Simulation summary

When MgPb5SSe5 (space group P2/m, No. 10) (biaxial ε_∥ = +1.5%, (001) plane) is calculated with PBEsol, the min. optical phonon freq. at Γ (imag. as negative) is 29.41 cm-1.
We ran vdW-DF2 on AsCsLi2 (space group R-3m, No. 166) and found that its min. optical phonon freq. at Γ (imag. as negative) is 29.88 cm-1.
We ran SG4 on H6LuRh (space group R-3m, No. 166) and found that its min. optical phonon freq. at Γ (imag. as negative) is 67.18 cm-1, its mean electronic dielectric constant ε_∞ is 9.578 and its direction-averaged n(0) is 3.095.
When CdLi2SeSiTe3 (space group Cm, No. 8) is calculated with PBEsol, the min. optical phonon freq. at Γ (imag. as negative) is 40.91 cm-1.
When PbTe2 (space group I4/mcm) (+6.75% shear strain between [110] and [001]) is calculated with LDA, the min. optical phonon freq. at Γ (imag. as negative) is -28.42 cm-1.
We ran PBEsol on KLuO2 (space group P63/mmc, No. 194) and found that its min. optical phonon freq. at Γ (imag. as negative) is 40.91 cm-1, its mean electronic dielectric constant ε_∞ is 3.747, its directionally averaged lattice thermal conductivity κ_L at 300 K is 10.34 W/(m K), its κ_L perpendicular to c at 300 K is 13.39 W/(m K), its κ_ph ∥ c at 300 K is 4.217 W/(m K) and its isotopically pure lattice thermal conductivity κ_pure at 300 K, averaged over x, y and z is 10.40 W/(m K).
When BrMg2N (space group R3m, No. 160) is calculated with PET-OMat-S (machine-learned potential), the min. optical phonon freq. at Γ (imag. as negative) is 50.45 cm-1.
When Sc2MgS4 (space group R3m) is calculated with r2SCAN, the min. optical phonon freq. at Γ (imag. as negative) is 66.33 cm-1, the mean electronic dielectric constant ε_∞ is 5.685 and the direction-averaged n(0) is 2.384.
When B4Ba2CuIr2Rh (space group C222, No. 21) is calculated with PBEsol, the min. optical phonon freq. at Γ (imag. as negative) is 77.24 cm-1.
When AsTa (space group I41md, No. 109) (+1.5% uniaxial strain parallel to [001]) is calculated with SOGGA11, the min. optical phonon freq. at Γ (imag. as negative) is 114.4 cm-1.
When BaCa4Cd (space group P4/mmm) (+3% biaxial strain in the (001) plane, other dimensions held) is calculated with PBEsol, the min. optical phonon freq. at Γ (imag. as negative) is 38.50 cm-1.
When ordered In0.5Ga0.5As0.5Sb0.5 (space group Pmm2, No. 25) is calculated with MACE-MPA-0+D3(BJ) (machine-learned potential), the min. optical phonon freq. at Γ (imag. as negative) is 35.60 cm-1.